{"formula": "a-SiO2 with a surface OH coverage of 4.1 per nm²", "case": "reaction [C5H9O2]* + MoO2Cl2 → Cl* + [C5H9O2]MoO2Cl at a full inhibitor layer of pivalic acid (bound by tBuCOOH + OH* → C5H9O2* + H2O; 2.8 per nm²), 1.45 nm² cell", "xc": "optB88-vdW//r2SCAN+rVV10", "remark": "not checked against measurements; one patch of a glass that a learned potential made; the slab has a lower form", "transition-state energy (relative to the separated reactants) [eV]": 1.07, "activation barrier (from the adsorbed state) [eV]": 1.80, "reaction energy (from the separated reactants to the separated products) [eV]": 1.61}
{"formula": "clean ruthenium (0001) surface", "case": "reaction HfCp(NMe2)3 → C11H22HfN3* + H* (by C-H scission; HfCp(NMe2)3 = (cyclopentadienyl)tris(dimethylamido)hafnium) at a full inhibitor layer of 1,3-dimethylimidazol-2-ylidene (bound by IMe → C5H7N2* + ½ H2; 3.8 per nm²), 1.57 nm² cell", "xc": "optB88-vdW//r2SCAN+rVV10", "remark": "not checked against measurements; from a constrained structure, not a true saddle", "transition-state energy (relative to the separated reactants) [eV]": 3.22, "activation barrier (from the adsorbed state) [eV]": 4.08, "shift of the transition-state energy by the inhibitor (inhibited less uninhibited surface, each at its best site) [eV]": 5.39}
{"formula": "a-Al2O3 with a surface OH coverage of 7.2 per nm²", "case": "reaction O-H* + Hf(OtBu)4 → O-Hf(OtBu)3* + tBuOH (Hf(OtBu)4 = tetrakis(tert-butoxo)hafnium), 2.22 nm² cell", "xc": "ωB97M-V//r2SCAN+rVV10", "remark": "r2SCAN+rVV10 missed its lab check on barriers; an approximate top, which may be no true saddle; one patch of a glass that a learned potential made; other bonds change too; the slab has a lower form", "transition-state energy (relative to the separated reactants) [eV]": -2.21}
{"formula": "amorphous Si3N4, surface groups: 4.3 NH2/nm² + 4.3 NH/nm²", "case": "reaction N-H* + HfCl4 → N-HfCl3* + HCl at a full inhibitor layer of acetic acid (bound by AcOH + NH2* → C2H3O2* + NH3; 4.3 per nm²), 1.16 nm² cell", "xc": "HSE06-D3(BJ)//r2SCAN+rVV10", "remark": "not checked against measurements; its edge-sharing tetrahedra may be unusually reactive; one patch of a glass that a learned potential made; the slab has a lower form", "transition-state energy (relative to the separated reactants) [eV]": 0.30, "activation barrier (from the adsorbed state) [eV]": 2.12, "shift of the transition-state energy by the inhibitor (inhibited less uninhibited surface, each at its best site) [eV]": 1.80, "reaction energy (from the separated reactants to the adsorbed products) [eV]": 0.25, "reaction energy (from the separated reactants to the separated products) [eV]": 0.27}